β-Si3N4 (P63/m), Ge on Si's site next to interstitial H, charge 0, spin 1/2, about Cs symmetry, nucleus: N with 3 Si at 1.74 Å, 3.61 Å from the atom with the most spin by HSE06 (remark: this charge is never the stable one) => principal ¹⁴N hyperfine value (smallest in size) 0.83 MHz, principal ¹⁴N hyperfine value (middle in size) 0.85 MHz, principal ¹⁴N hyperfine value (largest in size) 3.73 MHz, core-polarization part of the isotropic ¹⁴N hyperfine coupling -0.82 MHz
wurtzite AlN (P63mc), interstitial H, charge 0, spin 1/2, about C3v symmetry, nucleus: N with 4 Al at 1.88 to 1.90 Å, 2.33 Å from the atom with the most spin, mean of 3 alike by HSE06 (remark: this charge is never the stable one) => principal ¹⁴N hyperfine value (smallest in size) 4.99 MHz, principal ¹⁴N hyperfine value (middle in size) 5.06 MHz, principal ¹⁴N hyperfine value (largest in size) 13.9 MHz, core-polarization part of the isotropic ¹⁴N hyperfine coupling -2.64 MHz
wurtzite gallium nitride (P6₃mc, no. 186), (V_Ga–V_N) defect complex, charge +1, spin 1/2, about C1 symmetry, nucleus: N with 3 Ga at 1.85 to 1.87 Å, 3.45 Å from the atom with the most spin, mean of 2 alike by HSE06 => principal ¹⁴N hyperfine value (smallest in size) 2.52 MHz, principal ¹⁴N hyperfine value (middle in size) 2.55 MHz, principal ¹⁴N hyperfine value (largest in size) 7.39 MHz, core-polarization part of the isotropic ¹⁴N hyperfine coupling -1.53 MHz
boron nitride (F4̄3m, no. 216), (V_B–V_N) defect complex, charge -1, spin 1/2, about Cs symmetry, nucleus: N with 4 B at 1.56 to 1.59 Å, 2.45 Å from the atom with the most spin, mean of 2 alike by HSE06 => principal ¹⁴N hyperfine value (smallest in size) 5.03 MHz, principal ¹⁴N hyperfine value (middle in size) 5.09 MHz, principal ¹⁴N hyperfine value (largest in size) 12.4 MHz, core-polarization part of the isotropic ¹⁴N hyperfine coupling -2.20 MHz
disilicon dinitride oxide (Cmc2₁, no. 36), (N_O–V_O) defect complex, charge 0, spin 1/2, about Cs symmetry, nucleus: N with 3 Si at 1.72 to 1.73 Å, 2.74 Å from the atom with the most spin, mean of 2 alike by HSE06 => principal ¹⁴N hyperfine value (smallest in size) -0.25 MHz, principal ¹⁴N hyperfine value (middle in size) -0.37 MHz, principal ¹⁴N hyperfine value (largest in size) 5.22 MHz, core-polarization part of the isotropic ¹⁴N hyperfine coupling -1.67 MHz
β-gallium oxide, N_O, charge 0, spin 1/2, on the O site with 3 Ga at a mean 1.87 Å, about Cs symmetry, nucleus: N with 3 Ga at 1.88 to 1.96 Å, part of the defect and with the most spin by HSE06 => principal ¹⁴N hyperfine value (smallest in size) -7.65 MHz, principal ¹⁴N hyperfine value (middle in size) -7.74 MHz, principal ¹⁴N hyperfine value (largest in size) 116 MHz, core-polarization part of the isotropic ¹⁴N hyperfine coupling -41.9 MHz
alpha-quartz silica, (N_O–P_Si) defect complex, charge -1, spin 1/2, about C1 symmetry, nucleus: N with 1 P at 1.56 Å and 1 Si at 1.63 Å, part of the defect, 1.56 Å from the atom with the most spin by HSE06 (remark: this charge is never the stable one) => principal ¹⁴N hyperfine value (smallest in size) 8.24 MHz, principal ¹⁴N hyperfine value (middle in size) 8.60 MHz, principal ¹⁴N hyperfine value (largest in size) 16.4 MHz, core-polarization part of the isotropic ¹⁴N hyperfine coupling -2.16 MHz